| compound | system | functional | remark | result |
|---|---|---|---|---|
| substitutional Al on the Cu sublattice at the (211) twin boundary in θ-CuAl2 | antisite areal density 1/0.74 nm⁻² | RPBE | not checked against measurements | change in interfacial cohesion per antisite atom from the Rice-Wang thermodynamic model (negative = embrittling), antisite atom relaxed to its most stable site on either fracture surface -0.10 eV |
| gas-phase ion-pair formation e⁻ + Si(O)MeCl → Si(O)Me⁺ + Cl⁻ + e⁻ | - | B2GP-PLYP-D3(BJ)//ωB97X-D3(BJ) | not checked against measurements | 0 K thermochemical limit for the reaction 9.10 eV |